Computed values

crystal  space group  functional  result  lab value
CoK2H7  Imm2  PBE  ρ 1.74 g/cc; formation energy with respect to competing phases -103 meV/atom; E_coh per atom 2.45 eV per atom  -
LiCr2F6  C2/c  r²SCAN  ρ 3.78 g/cc; E_coh per atom 4.53 eV per atom  -
indium monoiodide (InI)  P4/nmm  r2SCAN+rVV10  ρ 5.50 g/cc; formation energy with respect to competing phases 58 meV/atom; E_coh per atom 2.51 eV per atom  InI (Cmcm): density 5310 kg/m³, cohesive energy 2.35 eV per atom
Mn5O8  C2/m  r2SCAN+U  ρ 4.89 g/cc; formation energy with respect to competing phases 0 meV/atom  density 4.85 g/cm³ (monoclinic, 293 K)
Ag2SnBr6  P-31m  r2SCAN+rVV10  ρ 5.15 g/cc; formation energy with respect to competing phases -7 meV/atom; E_coh per atom 2.69 eV per atom  -
BeBaSi2Te6  I4/mcm  r2SCAN+rVV10  ρ 4.68 g/cc; formation energy with respect to competing phases 35 meV/atom; E_coh per atom 3.63 eV per atom  -
ErNd2Li3Se2S4  P-3m1  r²SCAN  ρ 4.72 g/cc; formation energy with respect to competing phases 26 meV/atom  -
Al3CuRh4  Pmmm  r²SCAN  ρ 8.85 g/cc; E_coh per atom 5.46 eV per atom; electronic DOS g(EF) 0.426 per eV per atom  -
BaMgF4  Cmc21  r²SCAN  ρ 4.54 g/cc; formation energy with respect to competing phases 4 meV/atom; E_coh per atom 5.23 eV per atom  density 4.5 g/cm³
yttrium orthoborate (YBO3)  R-3c  r2SCAN+U  ρ 4.13 g/cc; formation energy with respect to competing phases 33 meV/atom  -
Ca2RuO3Cl  Cmcm  r2SCAN+rVV10  ρ 4.19 g/cc; formation energy with respect to competing phases 144 meV/atom; E_coh per atom 5.31 eV per atom  -
Sn2Ta5Ti  P-4m2  PBE  ρ 13.21 g/cc; formation energy with respect to competing phases 40 meV/atom; E_coh per atom 6.60 eV per atom; electronic DOS g(EF) 1.43 per eV per atom  -